Computed values

Q: What does r²SCAN+U give for Bi2 Mn1 Ni1 O6 [No. 15]?
A: The average volume per atom is 11.7 A^3/atom.

Q: What does r²SCAN give for Rh3 Ru1 Ti4 [No. 123]?
A: The average volume per atom is 14.7 A^3/atom.